DFT results

DFT-PBEsol predicts that Cu_{Ni} (next to 2 Ni, 2 Pt and 6 Si) in PtNiSi2 (Pmc21, No. 26) (dopant: Cu, 25%) has an average DOS within approximately ±0.4 eV of the Fermi level of 0.318 states/eV per atom. DFT-PBE predicts that the (100) surface of Sc3In2N5 (C2/m) (9.3 Å film) has a workfunction of 5.1 eV.